We ran r2SCAN+rVV10 on Ni₃P(110) (I4̄) deposited on TiPtSn(110) (F4̄3m) (remark: this method failed a lab check: work of separation) and found that its work of separation per unit area is 2.77 J/m2.